First-principles data

crystal; symmetry; case; theory; remark; result
monoclinic HfO2; P21/c, #14; Si atom occupying a Hf lattice site, spin state with total moment 1 μB for defect charge +1 and 0 μB for defect charge 0; HSE06; "from an extrapolated curve; such barriers missed their lab check, and real ones can be far lower"; nonradiative electron capture barrier in the Marcus approximation, charge state +1 before capture 2.30 eV
a 5-atom Ru cluster on graphene; -; unreacted with the surface; PBEsol; "the same calculation in r2SCAN+rVV10 missed its lab check; the program warned about an electronic state"; energy of the heaped or upright form less the flat-lying form -1.56 eV
Ge-O bond breaking by HF(aq) in GeO2 modeled as a Ge(OGeH3)(OH)2-OGeH3 cluster; -; 3 extra explicit H2O, [etchant] = 1 M, associative pathway; PBE0-D3(BJ)/SMD//B3LYP-D4; this method missed its lab check; "Gibbs free energy of the reactant complex relative to the separated reactants at 25 °C 7.3 kJ mol⁻¹; ΔG‡(TS1) relative to separated reactants (Ge–F formation + 2 H transfers, 25 °C) 43.1 kJ mol⁻¹; free-energy difference at 25 °C (first intermediate, an adduct, minus separated reactants) 20.2 kJ mol⁻¹; free energy of the hydrogen-transfer transition state TS2 with respect to the isolated reactants at 25 °C 25.1 kJ mol⁻¹; ΔG(IM2) relative to isolated reactants (adduct, T = 25 °C) 12.9 kJ mol⁻¹; G_rel of the 3rd TS (Ge-O bond-breaking step, T = 25 °C, zero at isolated reactants) 29.8 kJ mol⁻¹"
gas-phase reaction SiCl3(CH2CH2CH3) + HOSiH2OSiH2OH → SiCl2(CH2CH2CH3)(OSiH2OSiH2OH) + HCl; -; "path: proton relay through the neighboring OH; second reactant: a molecular model of a pair of neighbouring silanols; surface modeled: silica"; PW6B95-D3(BJ)//ωB97X-D3(BJ); "not checked against measurements; the direct proton transfer may be lower; part of the path wasn't followed, so the barrier may be higher"; enthalpy of activation at 298 K (singlet pathway, from separated reactants) 58.1 kJ mol⁻¹
gas-phase reaction As(OtBu)3 → As(OtBu)2 + OtBu; -; -; ωB97M(2)//PBE0-D3(BJ); not checked against measurements; BDE at 298 K 332.4 kJ mol⁻¹
gas-phase reaction SiI → Si + I; -; -; CCSD(T)//PBE0-D3(BJ); -; BDE at 298 K 290.4 kJ mol⁻¹
AlN; P63mc, #186; Al PKA, wurtzite structure, bonded to 4 N, 192-atom cell at 0 K, kicked along [-0.7 1 -0.3 0.12], 50° from pointing at a bonded neighbour, on a line that passes 0.8 Å from the Al atom 3.0 Å ahead, one trajectory after a recoil of 39.1 eV; RPBE on r2SCAN geometries; not checked against measurements; trajectory's peak potential energy above that of the defect-free crystal 28.24 eV
gaseous Ga(NH2)3; -; name: triamidogallium; CCSD(T)//ωB97X-D3(BJ); "not checked against measurements; the ion is at best metastable"; "adiabatic electron affinity Eea -0.22 eV; anion VDE 0.64 eV"
WOF4* + H* → WOF3* + HF* on Si-terminated tetragonal WSi2(112); -; -; optB88-vdW//rev-vdW-DF2; this method puts whole depositions too far uphill; reaction energy at infinite separation of the adsorbed species -0.18 eV
near-interface oxygen vacancy with H and F added to it in the a-SiO2/a-InGaZnO4 stack (model 2); -; a-InGaZnO4 side of interface 1, d = 6.6 Å; r2SCAN; "one site in one model; not checked against measurements"; "binding energy (positive if bound) relative to a free H atom and a free F atom (charge 0 before and after) 7.78 eV; binding energy (positive if bound) relative to a free H atom and a free F atom (Fermi level at the CBM of amorphous InGaZnO4) 8.62 eV"
single Rh adatom at a B-type step on Rh(111) with Sb in every other edge site; -; -; transition-state theory on RPBE with PBEsol's prefactor; "the same calculation in r2SCAN+rVV10 missed its lab check on barriers; the adatom is metastable, as it's lower once it enters or rearranges the surface; the added element's arrangement is assumed"; "hopping rate per path along the step edge, at its foot, at 25 °C 330 s⁻¹; hopping rate per path along the step edge, at its foot, at 100 °C 30000 s⁻¹; hopping rate per path along the step edge, at its foot, at 250 °C 5.1e+06 s⁻¹; hopping rate per path along the step edge, at its foot, at 400 °C 8.7e+07 s⁻¹"
amorphous multicomponent oxide with In, Ga and Zn cations in a mole ratio of 3:2:1; -; "O atom (bonded to 3 In and 1 Ga; 3.51 Å from the defect) at interstitial H (charge +1; as a hydroxyl; nearest metals Ga at 2.4 Å, In at 2.6 Å, Zn at 2.6 Å, Ga at 2.8 Å and In at 3.1 Å)"; r2SCAN; "such values missed their lab check; a learned potential made the glass"; "¹⁷O quadrupolar coupling constant C_Q -2.91 MHz; η (EFG) 0.34"
(001)Si/SiO2 structure (model no. 3); -; "O atom (bonded to 2 Si at 1.61 to 1.62 Å with an angle of 157°; 4.7 Å into the amorphous SiO2 from the interface) in a stack"; PBEsol ΔSCF on HSE06 geometries; "atoms' shifts narrowly missed their lab check; one small model of the interface"; "ΔEB(O 1s) referenced to the average line position inside the a-SiO2 layer 0.13 eV; initial-state component of the oxygen 1s chemical shift from the mean peak position inside the amorphous SiO2 0.19 eV; final-state screening component of the O 1s XPS shift from the mean line in the bulk-like region of the amorphous SiO2 -0.06 eV"
gaseous ReO2(OMe); -; name: methoxodioxorhenium; B2GP-PLYP-D3(BJ)//ωB97X-D3(BJ); "not checked against measurements; spin-contaminated"; first vertical ionization energy 9.33 eV
CsCl-type AgLi; -; -; r2SCAN; not checked against measurements; "G/A (ballistic) across (001) 0.769 ×10¹⁵ S/m²; G/A (ballistic) across (110) 0.745 ×10¹⁵ S/m²; G/A (ballistic) across (111) 0.804 ×10¹⁵ S/m²; mean ballistic G/A, averaged over all planes 0.772 ×10¹⁵ S/m²"
AlCl3 on bare silicon(111), (2×2) with adatoms and rest atoms; -; non-dissociative adsorption, θ = 0.65 nm⁻²; RPBE-D3//r2SCAN+rVV10; "the same calculation in r2SCAN+rVV10 missed its lab check; counts from the monomer, though the vapour can be largely dimers"; adsorbate binding energy Eb (more negative = stronger binding) -1.76 eV
reactant complex of the gas-phase ligand exchange ScCp2Cl + AlH3 → ScHCp2 + AlH2Cl; -; spin multiplicity 1; ωB97M-V//ωB97X-D3(BJ); not checked against measurements; relative enthalpy ΔH at 298 K (isolated reactants taken as zero) -74.4 kJ mol⁻¹
monoclinic ZrO2; P21/c; Ti on Zr's site next to interstitial O, charge +2, C1 symmetry; r2SCAN; -; "average O–O bond length over 2 bonds to the defect O 1.465 Å; total spin magnetic moment 0 Bohr magnetons"
gaseous As(OEt)3; -; name: triethoxyarsine; binary-encounter-Bethe (BEB) theory on Hartree-Fock orbitals with an ωB97M-V threshold; not checked against measurements; "maximum total ionisation cross section by electron impact 23.1 Å²; electron ionization (EI) cross-section peak energy 82 eV"
Al2Cu; I4/mcm, #140; Au diffusion by exchange with a vacancy, occupying the Al lattice site, associated with a missing Al atom; optB86b-vdW on r2SCAN geometries; not checked against measurements; Eb(solute–vacancy), with Eb > 0 for attraction 0.17 eV
bare GaN(10-10); -; "etch step *NH + HBr(g) → Br (on 1 Ga) + *NH-H (HBr splitting its H-Br bond; once the site has reacted with 1 HBr), 0.99 nm² cell"; HSE06-D3(BJ)//r2SCAN+rVV10; not checked against measurements; "activation energy from the adsorbed state 0.46 eV; transition-state energy relative to the separated reactants -0.13 eV; Ea,rev 1.73 eV"
hydroxylated α-Al2O3(0001), with 15.3 bridging OH per nm²; -; "surface O atom (bonded to H and 2 Al, and to Al of the adsorbate; donating 2 H bonds to O; level with the adsorbate-free surface's top heavy atom; one of 3 alike) beside intact adsorbed AlBr3, coverage 0.73 per nm²"; HSE06 ΔSCF on r2SCAN+rVV10 geometries; its lab check passed, but had no case like this; "O 1s BE (vs. E_vac of the adsorbate-free surface, one-point calibration to experiment) 536.15 eV; ΔBE(O 1s) vs. the substrate peak 1.99 eV"
vacancy-compensated 12.5 cation% Y-doped ZrO2 in the polar Pca21 structure (3.12% of O sites vacant, dopants grouped on neighbouring cation sites); -; σ = 0, Zr28Y4O62 supercell; HSE06; the polar phase is strongly distorted; "εr^S (static, mean) 27.8; mean electronic dielectric constant 4.52; static dielectric constant along the long a axis at fixed strain 22.5; clamped static relative permittivity along b 27.6; ε33^S (static, polar axis c) 33.3"
SiH* → H* + Si* on Ru(10-15); -; -; harmonic transition-state theory on rev-vdW-DF2; this method missed its lab check on barriers; base-10 logarithm of the per-site reverse rate constant in s⁻¹ at 300 °C and unit coverages 9.4
CH2C(CH2)NCHC* → CH2C(CH2)N* + CHC* on Ni-terminated δ-Ni2Si(100) (b < a < c); -; -; harmonic transition-state theory on RPBE//rev-vdW-DF2; -; base-10 logarithm of the per-site reverse rate constant in s⁻¹ at 300 °C and unit coverages 1.5
anatase TiO2; I41/amd; interstitial Li, in the lowest form on its migration path; PBEsol; not checked against measurements; "relaxation volume in charge state +1 with the Fermi level at the valence band maximum 3.1 Å3; defect relaxation volume in charge state +1 at EF = E_CBM 1.9 Å3"
gaseous CH3CHF; -; name: 1-fluoroethyl radical; ωB97X-D3(BJ); -; "Hirshfeld atomic charge of F -0.09 e; Hirshfeld fragment charge q(CH) 0.06 e; Hirshfeld fragment charge q(CH3) 0.04 e; Hirshfeld spin population ρ_spin(F) 0.12; integrated spin density on the CH fragment (Hirshfeld partitioning) 0.75; integrated spin density on the CH3 fragment (Hirshfeld partitioning) 0.13"
amorphous Si3N4, surface groups: 4.3 NH2/nm² + 4.3 NH/nm²; -; reaction N-H* + SiMe3(NHSiMe3) → N-SiMe3* + SiMe3(NH2) (SiMe3(NHSiMe3) = hexamethyldisilazane), slab cell with a surface area of 1.16 nm²; optB88-vdW//r2SCAN+rVV10; "r2SCAN+rVV10 missed its lab check on barriers; its edge-sharing tetrahedra may be unusually reactive; one patch of a glass that a learned potential made; the slab has a lower form"; "activation barrier from the adsorbed state 1.73 eV; transition-state energy relative to the separated reactants 0.73 eV"
hydrogen interstitial (H_i) in amorphous In-Zn oxide with In:Zn = 2:1; -; average over samples; r2SCAN + transition-state theory; "a learned potential made the glass; the activation energy is too high, to judge by measurements"; "log10 of the defect diffusion coefficient in cm²/s for charge state +1 at 100 °C -18.6; log10 of the defect diffusion coefficient in cm²/s for charge state +1 at 200 °C -15.0; log10 of the defect diffusion coefficient in cm²/s for charge state +1 at 300 °C -12.6; log10 of the defect diffusion coefficient in cm²/s for charge state +1 at 400 °C -11.0"
gaseous Ti(SiH3)4; -; name: tetrakis(silyl)titanium; ωB97M-V without VV10//ωB97X-D3(BJ); -; molecular dipole moment 0.01 D
one Co atom on substrate-free monolayer 1H-WSe2 with an isolated O_Se point defect in the top Se sublayer; -; -; HSE06+rVV10 on r2SCAN+rVV10 geometries; "not checked against measurements; assumes that the spin changes freely"; "Ea for penetration of the sheet from above, from the landing site 2.04 eV; activation energy for passing through the sheet from below, starting from the landing site 1.69 eV; penetration barrier through the sheet from the most stable site 1.70 eV"
As2BaCu6; P4/mmm, #123; at the r2SCAN equilibrium geometry; r2SCAN with spin–orbit coupling; -; ⟨vF⟩ 6.86 ×10⁵ m/s